Ti3Al (I4/mmm), Zn substituting for Al, 1 in 9; DFT-PBEsol; density of states within about 0.4 eV of the Fermi energy: 1.069 states/eV per atom
Sc3Ru2Au (P4/mmm); DFT-r2SCAN; density of states within about 0.4 eV of the Fermi energy: 0.402 states/eV per atom
Hf2Se3Te (C2/m), substitutional I on the Te site, 1 in 4; optB88-vdW; density of states within about 0.4 eV of the Fermi energy: 0.254 states/eV per atom
MnSe (R-3m); r2SCAN-L (remark: not the ground state); density of states within about 0.4 eV of the Fermi energy: 0.576 states/eV per atom; electron spin polarization in an energy window around E_F: 12.32 %; max. atomic spin moment m_s: 4.086 μB
Mg6CrS8 (Fm-3m), neutral S vacancy (6-fold site), 30-atom cell; DFT-PBEsol; density of states within about 0.4 eV of the Fermi energy: 0.085 states/eV per atom; electron spin polarization in an energy window around E_F: 94.46 %; net magnetic moment of the simulation cell (spin only): 6 μB; max. atomic spin moment m_s: 2.752 μB
Nb5S4 (I4/m); HSE12s; density of states within about 0.4 eV of the Fermi energy: 0.380 states/eV per atom
In4PdCe (Cmcm); DFT-PBEsol; density of states within about 0.4 eV of the Fermi energy: 1.788 states/eV per atom; max. atomic spin moment m_s: 0.692 μB
Y4NiRu3Ga (Cm); DFT-HSE06; density of states within about 0.4 eV of the Fermi energy: 0.492 states/eV per atom
PtIrGe (F-43m), substitutional Pd on the Pt site, 1 in 8; BEEF-vdW; density of states within about 0.4 eV of the Fermi energy: 0.373 states/eV per atom
Ta7NbN8 (P-6m2); DFT-HSE06; density of states within about 0.4 eV of the Fermi energy: 0.118 states/eV per atom; mixing energy relative to NbN and TaN in the P63/mmc structure: -2.579 meV atom⁻¹
AlZn3Pt4Sr2 (P-4m2), substitutional Cu on the Pt site (site 2 of 3), 25% Cu; vdW-DF3-opt2; density of states within about 0.4 eV of the Fermi energy: 0.417 states/eV per atom
CuAgSrGe2 (I-4m2), neutral Ag interstitial, 25-atom cell; optB88-vdW; density of states within about 0.4 eV of the Fermi energy: 0.308 states/eV per atom
Zr3Hf4C7 (Cm); DFT-PBEsol; density of states within about 0.4 eV of the Fermi energy: 0.155 states/eV per atom
LaPdNiSb2 (P4/nmm), neutral Ni vacancy, 30-atom cell; DFT-PBEsol; density of states within about 0.4 eV of the Fermi energy: 0.459 states/eV per atom
Ti5Cu2Al3 (P-1), neutral Ti-on-Al antisite (next to 3 Al, 1 Cu and 8 Ti), 30-atom cell; DFT-r2SCAN; density of states within about 0.4 eV of the Fermi energy: 0.917 states/eV per atom
Co7Nb (Fm-3m), substitutional Ta on the Nb site, 1 in 4; DFT-r2SCAN; density of states within about 0.4 eV of the Fermi energy: 0.789 states/eV per atom; electron spin polarization in an energy window around E_F: -64.25 %; net magnetic moment of the simulation cell (spin only): 38.49 μB; max. atomic spin moment m_s: 2.082 μB